First-principles data

At the DFT-r2SCAN level, the (100) facet of CsCu$_5$Se$_3$ (Pmma, No. 51) (14.9 Å film) shows an electron affinity of 4.14 eV.
At the DFT-HSE06 level, the (001) facet of Sr$_2$SiF$_8$ (C2/m, No. 12) (8.7 Å film) shows an electron affinity of 0.51 eV.
At the DFT-PBEsol level, the (100) facet of BaMgY$_2$O$_5$ (Immm, No. 71) (5.6 Å film) shows an electron affinity of 1.81 eV.
At the DFT-PBEsol level, the (110) facet of CdSbO$_2$Cl (P2$_1$/m, No. 11) (13.2 Å film) shows an electron affinity of 3.76 eV.